Simulation summary

PBEsol gives AlBN2 [P3m1] (biaxial ε∥ = -1%, (0001) plane) a static dielectric constant of 10.0.